DFT results

formula; symmetry; theory; result; observed
Sr2CaUO6 (strontium calcium uranium oxide); C2/m; DFT (r2SCAN); "D_calc 5.94 g/cm³; decomposition energy ΔEd (compound minus competing phases) 18 meV per atom; crystal binding energy relative to isolated atoms 6.19 eV atom⁻¹"; -
NaUN2 (sodium uranium nitride); R-3m; a search for the first reaction (r2SCAN), in part estimated by learned potentials; energy release (−ΔE) for reaction with water ice 1.63 eV per molecule; -
AlSiCN; P3m1; DFT (r2SCAN); E_form -0.9 eV atom⁻¹; -
CsMg2Zn2P3 (cesium magnesium zinc phosphide); P4/mmm; DFT (r2SCAN); atomic volume 23 Å3/atom; -
Li2PoBr6; P-31m; r2SCAN+rVV10; "D_calc 4.63 g/cm³; decomposition energy ΔEd (compound minus competing phases) -27 meV per atom; crystal binding energy relative to isolated atoms 2.70 eV atom⁻¹"; -
Ca8H (calcium hydride); Fm-3m; DFT (r2SCAN); computed electronic band gap 0.0 eV; -
LuCd2NbO6 (lutetium cadmium niobium oxide); R3; DD-r2SCANH with spin-orbit coupling; minimum direct energy gap less the fundamental gap with the dielectric-dependent hybrid DD-r²SCANH 0.19 eV; -
Li4Co3Cr2O10 (lithium cobalt chromium oxide); R-3m; DFT (r2SCAN); E_form -1.9 eV atom⁻¹; -
hcp ruthenium(10-11); P63/mmc; DFT (r2SCAN); work function φ 5.0 eV; Ru (hcp, P63/mmc): work function 4.71 eV (298 K)
Na2SO4 (sodium sulfate); I-4; DFT-PBE; E_form -1.7 eV atom⁻¹; Na2SO4 (Fddd): formation enthalpy -1387.1 kJ/mol (298.15 K)
NaTlO2 (sodium thallium oxide); R-3m; r2SCAN+rVV10; E_form -1.3 eV atom⁻¹; -
CrMoSb2O6; R3; hybrid DFT (HSE06); computed electronic band gap 1.9 eV; -